Computed values

## aluminum (111) surface, bare before adsorption, with 14.5 × 10¹⁴ S atoms/cm² adsorbed, 0.83 nm² surface cell
r2SCAN+rVV10 results
remark: a rebuilt layer, which a real surface needn't reach; from a provisional projection
mean S-Al ICOHP (added S bonded to 3 Al): -4.87 eV
mean S-Al bond order ICOBI (added S bonded to 3 Al): 0.70